Simulation summary

r²SCAN+rVV10 with HSE06 band edges run on monoclinic La2Si2O7(001)/chalcopyrite CaGeN2(101) stack finished: valence band offset of the film with respect to the substrate = -2.89 eV, conduction band offset of the film with respect to the substrate = 0.05 eV
r²SCAN+rVV10 with HSE06 band edges run on chalcopyrite CuAlTe2(001)/tetragonal CdSnP2(100) stack, lattice match 2 (remark: not checked against measurements) finished: valence band offset of the film with respect to the substrate = 0.60 eV, conduction band offset of the film with respect to the substrate = 1.51 eV
r²SCAN+rVV10 run on tetragonal ZnSiAs2(110)/cubic Ge(110) stack (remark: not checked against measurements) finished: valence band offset of the film with respect to the substrate = -0.71 eV, conduction band offset of the film with respect to the substrate = 0.25 eV
r²SCAN+rVV10 with HSE06 band edges run on I-42d AgGaTe2(101) on F-43m GaN(110) finished: valence band offset of the film with respect to the substrate = 1.61 eV, conduction band offset of the film with respect to the substrate = -0.34 eV
r²SCAN+rVV10 with HSE06 band edges run on A-type Nd2O3(0001)/rhombohedral Sr2NI(0001) stack (remark: 4f levels left out) finished: valence band offset of the film with respect to the substrate = -0.16 eV, conduction band offset of the film with respect to the substrate = 2.31 eV
r²SCAN+rVV10 with HSE06 band edges run on P63/mmc BN(0001) on P4/nmm CaHI(001) finished: valence band offset of the film with respect to the substrate = -0.14 eV, conduction band offset of the film with respect to the substrate = 1.46 eV
r²SCAN+rVV10 with dielectric-dependent hybrid r²SCAN band edges run on tetragonal CdZnTe2(112) [zincblende (110)]/cubic InAs(110) stack, lattice match 2 (remark: not checked against measurements) finished: valence band offset of the film with respect to the substrate = -0.25 eV, conduction band offset of the film with respect to the substrate = 1.27 eV
r²SCAN+rVV10 with HSE06 band edges run on orthorhombic KO(110)/cubic ZnS(110) stack finished: valence band offset of the film with respect to the substrate = 1.33 eV, conduction band offset of the film with respect to the substrate = 2.17 eV
r²SCAN+rVV10 with HSE06 band edges run on tetragonal PbTiO3(100)/cubic RbAu(110) stack finished: valence band offset of the film with respect to the substrate = -2.34 eV, conduction band offset of the film with respect to the substrate = 0.33 eV
HSE06 hybrid DFT run on tetragonal AgInSe2(110)/cubic InP(110) stack (remark: not checked against measurements) finished: valence band offset of the film with respect to the substrate = -0.06 eV, conduction band offset of the film with respect to the substrate = -0.56 eV
r²SCAN+rVV10 with HSE06 band edges run on tetragonal CdSnP2(100)/tetragonal ZnSnP2(100) stack, lattice match 2 (remark: not checked against measurements) finished: valence band offset of the film with respect to the substrate = -0.04 eV, conduction band offset of the film with respect to the substrate = -0.56 eV
r²SCAN+rVV10 with HSE06 band edges run on monoclinic V2O5(001)/cubic ZrO2(111) stack finished: valence band offset of the film with respect to the substrate = -1.76 eV, conduction band offset of the film with respect to the substrate = -3.93 eV
r²SCAN+rVV10 run on tetragonal ZnSnAs2(101)/tetragonal CdGeAs2(101) stack, lattice match 2 (remark: not checked against measurements) finished: valence band offset of the film with respect to the substrate = 0.05 eV, conduction band offset of the film with respect to the substrate = 0.21 eV
r²SCAN+rVV10 with HSE06 band edges run on c-BN(110)/orthorhombic In4Te3(010) stack finished: valence band offset of the film with respect to the substrate = -3.36 eV, conduction band offset of the film with respect to the substrate = 1.97 eV
r²SCAN+rVV10 with HSE06 band edges run on GaSe(0001) (P6_3/mmc)/trigonal HfS2(0001) stack finished: valence band offset of the film with respect to the substrate = 1.42 eV, conduction band offset of the film with respect to the substrate = 1.37 eV
r²SCAN+rVV10 with HSE06 band edges run on I-43d Bi4Ge3O12(100) on Fm-3m LiCl(100) finished: valence band offset of the film with respect to the substrate = 0.10 eV